Computed values

Task: estimate the Boltzmann equation in r2SCAN, with Al's mass set to 69.7 result for ScAl3N4 (scandium aluminum nitride) (Cm, no. 8) (temperature: 300, grain: 20, mass of: Al, mass: 69.7).
Answer: average lattice thermal conductivity at 300 K (BTE, r2SCAN) with the atomic mass of one element changed 72.52 W/m·K, phonon thermal conductivity κph in the highest-κ direction at 300 K, from the Boltzmann equation with r2SCAN and a modified mass for one element 90.64 W/m·K, r2SCAN BTE phonon thermal conductivity κph in the direction of poorest heat conduction at 300 K, with one element assigned a different mass 58.42 W/m·K, κL,max/κL,min at 300 K (r²SCAN, BTE, mass of one element modified) 1.55, isotopically pure average lattice thermal conductivity at 300 K (r2SCAN, BTE, one element's mass changed) 72.54 W/m·K and mean phonon Γ/ω at 300 K (r2SCAN BTE, atomic mass of one species altered) 0.40 %

Q: What does Boltzmann equation in r2SCAN, with O's mass set to 36 give for La2O2Te (I4/mmm) (temperature: 300, mass of: O, mass: 36.0)?
A: The average lattice thermal conductivity at 300 K (BTE, r2SCAN) with the atomic mass of one element changed is 7.35 W/m·K, the phonon thermal conductivity κph in the highest-κ direction at 300 K, from the Boltzmann equation with r2SCAN and a modified mass for one element is 9.26 W/m·K, the r2SCAN BTE phonon thermal conductivity κph in the direction of poorest heat conduction at 300 K, with one element assigned a different mass is 3.53 W/m·K, the κL,max/κL,min at 300 K (r²SCAN, BTE, mass of one element modified) is 2.62, the isotopically pure average lattice thermal conductivity at 300 K (r2SCAN, BTE, one element's mass changed) is 7.46 W/m·K and the mean phonon Γ/ω at 300 K (r2SCAN BTE, atomic mass of one species altered) is 1.17 %.

Task: estimate the Boltzmann equation in r2SCAN, with Se's mass set to 127.6 result for chalcopyrite CuGaSe2 (temperature: 300, mass of: Se, mass: 127.6).
Answer: average lattice thermal conductivity at 300 K (BTE, r2SCAN) with the atomic mass of one element changed 9.16 W/m·K, phonon thermal conductivity κph in the highest-κ direction at 300 K, from the Boltzmann equation with r2SCAN and a modified mass for one element 9.48 W/m·K, r2SCAN BTE phonon thermal conductivity κph in the direction of poorest heat conduction at 300 K, with one element assigned a different mass 9.01 W/m·K, κL,max/κL,min at 300 K (r²SCAN, BTE, mass of one element modified) 1.05, isotopically pure average lattice thermal conductivity at 300 K (r2SCAN, BTE, one element's mass changed) 9.35 W/m·K and mean phonon Γ/ω at 300 K (r2SCAN BTE, atomic mass of one species altered) 1.30 %

Task: estimate the Boltzmann equation in r2SCAN, with Cd's mass set to 200.6 result for Cd2SnSiP4 (I-4, no. 82) (temperature: 300, mass of: Cd, mass: 200.6).
Answer: average lattice thermal conductivity at 300 K (BTE, r2SCAN) with the atomic mass of one element changed 9.16 W/m·K, phonon thermal conductivity κph in the highest-κ direction at 300 K, from the Boltzmann equation with r2SCAN and a modified mass for one element 9.54 W/m·K, r2SCAN BTE phonon thermal conductivity κph in the direction of poorest heat conduction at 300 K, with one element assigned a different mass 8.39 W/m·K, κL,max/κL,min at 300 K (r²SCAN, BTE, mass of one element modified) 1.14, isotopically pure average lattice thermal conductivity at 300 K (r2SCAN, BTE, one element's mass changed) 9.47 W/m·K and mean phonon Γ/ω at 300 K (r2SCAN BTE, atomic mass of one species altered) 0.77 %

Q: What does Boltzmann equation in r2SCAN, with Te's mass set to 32.1 give for Ga2TeS2 (I4_1md, no. 109) (temperature: 300, mass of: Te, mass: 32.1)?
A: The average lattice thermal conductivity at 300 K (BTE, r2SCAN) with the atomic mass of one element changed is 6.19 W/m·K, the phonon thermal conductivity κph in the highest-κ direction at 300 K, from the Boltzmann equation with r2SCAN and a modified mass for one element is 6.36 W/m·K, the r2SCAN BTE phonon thermal conductivity κph in the direction of poorest heat conduction at 300 K, with one element assigned a different mass is 5.86 W/m·K, the κL,max/κL,min at 300 K (r²SCAN, BTE, mass of one element modified) is 1.08, the isotopically pure average lattice thermal conductivity at 300 K (r2SCAN, BTE, one element's mass changed) is 6.30 W/m·K and the mean phonon Γ/ω at 300 K (r2SCAN BTE, atomic mass of one species altered) is 0.90 %.

Q: What does Boltzmann equation in r2SCAN+rVV10, with Se's mass set to 32.1 give for SiSe2 (P-3m1, no. 164) (temperature: 300, mass of: Se, mass: 32.1)?
A: The average lattice thermal conductivity at 300 K (BTE, r2SCAN) with the atomic mass of one element changed is 17.33 W/m·K, the phonon thermal conductivity κph in the highest-κ direction at 300 K, from the Boltzmann equation with r2SCAN and a modified mass for one element is 24.45 W/m·K, the r2SCAN BTE phonon thermal conductivity κph in the direction of poorest heat conduction at 300 K, with one element assigned a different mass is 3.09 W/m·K, the κL,max/κL,min at 300 K (r²SCAN, BTE, mass of one element modified) is 7.91, the isotopically pure average lattice thermal conductivity at 300 K (r2SCAN, BTE, one element's mass changed) is 17.81 W/m·K and the mean phonon Γ/ω at 300 K (r2SCAN BTE, atomic mass of one species altered) is 1.29 %.

Task: estimate the Boltzmann equation in r2SCAN, with Na's mass set to 87.6 result for Na2TeO3 (P2_1/c, no. 14) (temperature: 300, mass of: Na, mass: 87.6).
Answer: average lattice thermal conductivity at 300 K (BTE, r2SCAN) with the atomic mass of one element changed 1.37 W/m·K, phonon thermal conductivity κph in the highest-κ direction at 300 K, from the Boltzmann equation with r2SCAN and a modified mass for one element 1.43 W/m·K, r2SCAN BTE phonon thermal conductivity κph in the direction of poorest heat conduction at 300 K, with one element assigned a different mass 1.27 W/m·K, κL,max/κL,min at 300 K (r²SCAN, BTE, mass of one element modified) 1.12, isotopically pure average lattice thermal conductivity at 300 K (r2SCAN, BTE, one element's mass changed) 1.37 W/m·K and mean phonon Γ/ω at 300 K (r2SCAN BTE, atomic mass of one species altered) 5.23 %

Q: What does Boltzmann equation in r2SCAN, with S's mass set to 79 give for Li2EuGeS4 (I-42m) (temperature: 300, mass of: S, mass: 79.0) (remark: without scattering by spins)?
A: The average lattice thermal conductivity at 300 K (BTE, r2SCAN) with the atomic mass of one element changed is 2.52 W/m·K, the phonon thermal conductivity κph in the highest-κ direction at 300 K, from the Boltzmann equation with r2SCAN and a modified mass for one element is 2.75 W/m·K, the r2SCAN BTE phonon thermal conductivity κph in the direction of poorest heat conduction at 300 K, with one element assigned a different mass is 2.07 W/m·K, the κL,max/κL,min at 300 K (r²SCAN, BTE, mass of one element modified) is 1.33, the isotopically pure average lattice thermal conductivity at 300 K (r2SCAN, BTE, one element's mass changed) is 2.57 W/m·K and the r2SCAN phonon thermal conductivity in the a direction at 300 K from Boltzmann transport theory with one element's mass artificially altered is 2.75 W/m·K.

Q: What does Boltzmann equation in r2SCAN, with C's mass set to 28.1 give for antifluorite Mg2C (temperature: 300, mass of: C, mass: 28.1)?
A: The average lattice thermal conductivity at 300 K (BTE, r2SCAN) with the atomic mass of one element changed is 16.37 W/m·K, the phonon thermal conductivity κph in the highest-κ direction at 300 K, from the Boltzmann equation with r2SCAN and a modified mass for one element is 16.37 W/m·K, the r2SCAN BTE phonon thermal conductivity κph in the direction of poorest heat conduction at 300 K, with one element assigned a different mass is 16.37 W/m·K, the κL,max/κL,min at 300 K (r²SCAN, BTE, mass of one element modified) is 1.00, the isotopically pure average lattice thermal conductivity at 300 K (r2SCAN, BTE, one element's mass changed) is 16.73 W/m·K and the mean phonon Γ/ω at 300 K (r2SCAN BTE, atomic mass of one species altered) is 3.23 %.

Task: estimate the Boltzmann equation in r2SCAN, with N's mass set to 23.1 result for YIn3N4 (yttrium indium nitride) (Cm, no. 8) (temperature: 300, mass of: N, mass: 23.1).
Answer: average lattice thermal conductivity at 300 K (BTE, r2SCAN) with the atomic mass of one element changed 41.55 W/m·K, phonon thermal conductivity κph in the highest-κ direction at 300 K, from the Boltzmann equation with r2SCAN and a modified mass for one element 48.32 W/m·K, r2SCAN BTE phonon thermal conductivity κph in the direction of poorest heat conduction at 300 K, with one element assigned a different mass 35.34 W/m·K, κL,max/κL,min at 300 K (r²SCAN, BTE, mass of one element modified) 1.37, isotopically pure average lattice thermal conductivity at 300 K (r2SCAN, BTE, one element's mass changed) 41.71 W/m·K and mean phonon Γ/ω at 300 K (r2SCAN BTE, atomic mass of one species altered) 0.40 %

Q: What does Boltzmann equation in r2SCAN, with Sr's mass set to 137.3 give for SrY2S4 (Pnma) (temperature: 300, mass of: Sr, mass: 137.3)?
A: The average lattice thermal conductivity at 300 K (BTE, r2SCAN) with the atomic mass of one element changed is 2.21 W/m·K, the phonon thermal conductivity κph in the highest-κ direction at 300 K, from the Boltzmann equation with r2SCAN and a modified mass for one element is 3.50 W/m·K, the r2SCAN BTE phonon thermal conductivity κph in the direction of poorest heat conduction at 300 K, with one element assigned a different mass is 1.41 W/m·K, the κL,max/κL,min at 300 K (r²SCAN, BTE, mass of one element modified) is 2.49, the isotopically pure average lattice thermal conductivity at 300 K (r2SCAN, BTE, one element's mass changed) is 2.22 W/m·K and the mean phonon Γ/ω at 300 K (r2SCAN BTE, atomic mass of one species altered) is 2.18 %.

Task: estimate the Boltzmann equation in r2SCAN, with Ca's mass set to 24.3 result for Ca2GeO4 (Imma, no. 74) (temperature: 300, mass of: Ca, mass: 24.3).
Answer: average lattice thermal conductivity at 300 K (BTE, r2SCAN) with the atomic mass of one element changed 8.35 W/m·K, phonon thermal conductivity κph in the highest-κ direction at 300 K, from the Boltzmann equation with r2SCAN and a modified mass for one element 10.11 W/m·K, r2SCAN BTE phonon thermal conductivity κph in the direction of poorest heat conduction at 300 K, with one element assigned a different mass 7.33 W/m·K, κL,max/κL,min at 300 K (r²SCAN, BTE, mass of one element modified) 1.38, isotopically pure average lattice thermal conductivity at 300 K (r2SCAN, BTE, one element's mass changed) 8.43 W/m·K and mean phonon Γ/ω at 300 K (r2SCAN BTE, atomic mass of one species altered) 1.40 %

Task: estimate the Boltzmann equation in r2SCAN, with Zn's mass set to 24.3 result for ZnGa2GeN4 (I-42m, no. 121) (temperature: 300, mass of: Zn, mass: 24.3).
Answer: average lattice thermal conductivity at 300 K (BTE, r2SCAN) with the atomic mass of one element changed 97.62 W/m·K, phonon thermal conductivity κph in the highest-κ direction at 300 K, from the Boltzmann equation with r2SCAN and a modified mass for one element 103.06 W/m·K, r2SCAN BTE phonon thermal conductivity κph in the direction of poorest heat conduction at 300 K, with one element assigned a different mass 94.91 W/m·K, κL,max/κL,min at 300 K (r²SCAN, BTE, mass of one element modified) 1.09, isotopically pure average lattice thermal conductivity at 300 K (r2SCAN, BTE, one element's mass changed) 105.98 W/m·K and mean phonon Γ/ω at 300 K (r2SCAN BTE, atomic mass of one species altered) 0.45 %

Q: What does Boltzmann equation in r2SCAN, with C's mass set to 100 give for Hf3PdC (Cmcm) (temperature: 300, mass of: C, mass: 100.0) (remark: without scattering by electrons; metallic, and in good metals electrons carry most of the heat; the lattice part leaves out scattering by electrons, so may be too high)?
A: The average lattice thermal conductivity at 300 K (BTE, r2SCAN) with the atomic mass of one element changed is 7.25 W/m·K, the phonon thermal conductivity κph in the highest-κ direction at 300 K, from the Boltzmann equation with r2SCAN and a modified mass for one element is 10.01 W/m·K, the r2SCAN BTE phonon thermal conductivity κph in the direction of poorest heat conduction at 300 K, with one element assigned a different mass is 4.32 W/m·K, the κL,max/κL,min at 300 K (r²SCAN, BTE, mass of one element modified) is 2.32, the isotopically pure average lattice thermal conductivity at 300 K (r2SCAN, BTE, one element's mass changed) is 7.41 W/m·K and the r2SCAN phonon thermal conductivity in the a direction at 300 K from Boltzmann transport theory with one element's mass artificially altered is 10.01 W/m·K.

Q: What does Boltzmann equation in r2SCAN+rVV10, with Ga's mass set to 114.8 give for GaAlSb2 (gallium aluminum antimonide) (R3m, no. 160) (temperature: 300, mass of: Ga, mass: 114.8)?
A: The average lattice thermal conductivity at 300 K (BTE, r2SCAN) with the atomic mass of one element changed is 24.46 W/m·K, the phonon thermal conductivity κph in the highest-κ direction at 300 K, from the Boltzmann equation with r2SCAN and a modified mass for one element is 26.31 W/m·K, the r2SCAN BTE phonon thermal conductivity κph in the direction of poorest heat conduction at 300 K, with one element assigned a different mass is 20.76 W/m·K, the κL,max/κL,min at 300 K (r²SCAN, BTE, mass of one element modified) is 1.27, the isotopically pure average lattice thermal conductivity at 300 K (r2SCAN, BTE, one element's mass changed) is 25.06 W/m·K and the mean phonon Γ/ω at 300 K (r2SCAN BTE, atomic mass of one species altered) is 0.40 %.

Q: What does Boltzmann equation in r2SCAN+rVV10, with Sb's mass set to 31 give for In4SbP3 (P-43m, no. 215) (temperature: 300, mass of: Sb, mass: 31.0)?
A: The average lattice thermal conductivity at 300 K (BTE, r2SCAN) with the atomic mass of one element changed is 29.58 W/m·K, the phonon thermal conductivity κph in the highest-κ direction at 300 K, from the Boltzmann equation with r2SCAN and a modified mass for one element is 29.58 W/m·K, the r2SCAN BTE phonon thermal conductivity κph in the direction of poorest heat conduction at 300 K, with one element assigned a different mass is 29.58 W/m·K, the κL,max/κL,min at 300 K (r²SCAN, BTE, mass of one element modified) is 1.00, the isotopically pure average lattice thermal conductivity at 300 K (r2SCAN, BTE, one element's mass changed) is 29.73 W/m·K and the mean phonon Γ/ω at 300 K (r2SCAN BTE, atomic mass of one species altered) is 0.33 %.

Task: estimate the Boltzmann equation in r2SCAN+rVV10, with Ga's mass set to 137.3 result for InGa3As4 (P-43m) (temperature: 300, mass of: Ga, mass: 137.3).
Answer: average lattice thermal conductivity at 300 K (BTE, r2SCAN) with the atomic mass of one element changed 30.84 W/m·K, phonon thermal conductivity κph in the highest-κ direction at 300 K, from the Boltzmann equation with r2SCAN and a modified mass for one element 30.84 W/m·K, r2SCAN BTE phonon thermal conductivity κph in the direction of poorest heat conduction at 300 K, with one element assigned a different mass 30.84 W/m·K, κL,max/κL,min at 300 K (r²SCAN, BTE, mass of one element modified) 1.00, isotopically pure average lattice thermal conductivity at 300 K (r2SCAN, BTE, one element's mass changed) 31.81 W/m·K and mean phonon Γ/ω at 300 K (r2SCAN BTE, atomic mass of one species altered) 0.80 %

Task: estimate the Boltzmann equation in r2SCAN, with Cd's mass set to 65.4 result for Cu2CdSiSe2S2 (C2) (temperature: 300, mass of: Cd, mass: 65.4).
Answer: average lattice thermal conductivity at 300 K (BTE, r2SCAN) with the atomic mass of one element changed 3.41 W/m·K, phonon thermal conductivity κph in the highest-κ direction at 300 K, from the Boltzmann equation with r2SCAN and a modified mass for one element 3.66 W/m·K, r2SCAN BTE phonon thermal conductivity κph in the direction of poorest heat conduction at 300 K, with one element assigned a different mass 3.08 W/m·K, κL,max/κL,min at 300 K (r²SCAN, BTE, mass of one element modified) 1.19, isotopically pure average lattice thermal conductivity at 300 K (r2SCAN, BTE, one element's mass changed) 3.44 W/m·K and mean phonon Γ/ω at 300 K (r2SCAN BTE, atomic mass of one species altered) 3.22 %

Q: What does Boltzmann equation in r2SCAN, with W's mass set to 127.6 give for In6WO12 (indium tungsten oxide) (R-3, no. 148) (temperature: 300, mass of: W, mass: 127.6)?
A: The average lattice thermal conductivity at 300 K (BTE, r2SCAN) with the atomic mass of one element changed is 3.41 W/m·K, the phonon thermal conductivity κph in the highest-κ direction at 300 K, from the Boltzmann equation with r2SCAN and a modified mass for one element is 4.06 W/m·K, the r2SCAN BTE phonon thermal conductivity κph in the direction of poorest heat conduction at 300 K, with one element assigned a different mass is 3.08 W/m·K, the κL,max/κL,min at 300 K (r²SCAN, BTE, mass of one element modified) is 1.32, the isotopically pure average lattice thermal conductivity at 300 K (r2SCAN, BTE, one element's mass changed) is 3.41 W/m·K and the mean phonon Γ/ω at 300 K (r2SCAN BTE, atomic mass of one species altered) is 4.00 %.

Task: estimate the Boltzmann equation in r2SCAN, with Cd's mass set to 65.4 result for CdAsP (Pna2_1, no. 33) (temperature: 300, mass of: Cd, mass: 65.4).
Answer: average lattice thermal conductivity at 300 K (BTE, r2SCAN) with the atomic mass of one element changed 8.28 W/m·K, phonon thermal conductivity κph in the highest-κ direction at 300 K, from the Boltzmann equation with r2SCAN and a modified mass for one element 8.85 W/m·K, r2SCAN BTE phonon thermal conductivity κph in the direction of poorest heat conduction at 300 K, with one element assigned a different mass 7.65 W/m·K, κL,max/κL,min at 300 K (r²SCAN, BTE, mass of one element modified) 1.16, isotopically pure average lattice thermal conductivity at 300 K (r2SCAN, BTE, one element's mass changed) 8.34 W/m·K and mean phonon Γ/ω at 300 K (r2SCAN BTE, atomic mass of one species altered) 1.09 %

Task: estimate the Boltzmann equation in r2SCAN, with Th's mass set to 91.2 result for Ca6ThO8 (Fm-3m) (temperature: 300, grain: 20, mass of: Th, mass: 91.2).
Answer: average lattice thermal conductivity at 300 K (BTE, r2SCAN) with the atomic mass of one element changed 4.55 W/m·K, phonon thermal conductivity κph in the highest-κ direction at 300 K, from the Boltzmann equation with r2SCAN and a modified mass for one element 4.55 W/m·K, r2SCAN BTE phonon thermal conductivity κph in the direction of poorest heat conduction at 300 K, with one element assigned a different mass 4.55 W/m·K, κL,max/κL,min at 300 K (r²SCAN, BTE, mass of one element modified) 1.00, isotopically pure average lattice thermal conductivity at 300 K (r2SCAN, BTE, one element's mass changed) 4.57 W/m·K and mean phonon Γ/ω at 300 K (r2SCAN BTE, atomic mass of one species altered) 3.35 %

Q: What does Boltzmann equation in r2SCAN, with Lu's mass set to 45 give for Lu2Sn2O7 (Fd-3m) (temperature: 300, mass of: Lu, mass: 45.0)?
A: The average lattice thermal conductivity at 300 K (BTE, r2SCAN) with the atomic mass of one element changed is 4.01 W/m·K, the phonon thermal conductivity κph in the highest-κ direction at 300 K, from the Boltzmann equation with r2SCAN and a modified mass for one element is 4.01 W/m·K, the r2SCAN BTE phonon thermal conductivity κph in the direction of poorest heat conduction at 300 K, with one element assigned a different mass is 4.01 W/m·K, the κL,max/κL,min at 300 K (r²SCAN, BTE, mass of one element modified) is 1.00, the isotopically pure average lattice thermal conductivity at 300 K (r2SCAN, BTE, one element's mass changed) is 4.01 W/m·K and the mean phonon Γ/ω at 300 K (r2SCAN BTE, atomic mass of one species altered) is 5.91 %.

Task: estimate the Boltzmann equation in r2SCAN, with Na's mass set to 6.9 result for NaHoSe2 (sodium holmium selenide) (R-3m, no. 166) (temperature: 300, grain: 20, mass of: Na, mass: 6.9).
Answer: average lattice thermal conductivity at 300 K (BTE, r2SCAN) with the atomic mass of one element changed 3.98 W/m·K, phonon thermal conductivity κph in the highest-κ direction at 300 K, from the Boltzmann equation with r2SCAN and a modified mass for one element 5.01 W/m·K, r2SCAN BTE phonon thermal conductivity κph in the direction of poorest heat conduction at 300 K, with one element assigned a different mass 1.91 W/m·K, κL,max/κL,min at 300 K (r²SCAN, BTE, mass of one element modified) 2.62, isotopically pure average lattice thermal conductivity at 300 K (r2SCAN, BTE, one element's mass changed) 4.08 W/m·K and mean phonon Γ/ω at 300 K (r2SCAN BTE, atomic mass of one species altered) 2.41 %

Task: estimate the Boltzmann equation in r2SCAN, with Sb's mass set to 31 result for BaCdSbF (P4/nmm) (temperature: 300, mass of: Sb, mass: 31.0).
Answer: average lattice thermal conductivity at 300 K (BTE, r2SCAN) with the atomic mass of one element changed 2.94 W/m·K, phonon thermal conductivity κph in the highest-κ direction at 300 K, from the Boltzmann equation with r2SCAN and a modified mass for one element 3.32 W/m·K, r2SCAN BTE phonon thermal conductivity κph in the direction of poorest heat conduction at 300 K, with one element assigned a different mass 2.19 W/m·K, κL,max/κL,min at 300 K (r²SCAN, BTE, mass of one element modified) 1.52, isotopically pure average lattice thermal conductivity at 300 K (r2SCAN, BTE, one element's mass changed) 2.97 W/m·K and mean phonon Γ/ω at 300 K (r2SCAN BTE, atomic mass of one species altered) 2.79 %